First-principles data

interstitial N near the interface of amorphous SiO2 on amorphous InGaZnO4, 1.8 Å into the amorphous InGaZnO4 from interface 2, bonded to 1 Ga + 2 O at charge +3, bonded to 1 In + 1 O + 1 Si + 1 Zn at charge -1
functional: DFT-r2SCAN
remark: one site in one model; shallow levels aren't counted; a more oxidized form may be more stable
stable charge state q at EF = EV (amorphous InGaZnO4): 3 e
stable charge state with the Fermi level at the conduction band minimum of a-InGaZnO4: 0.00 e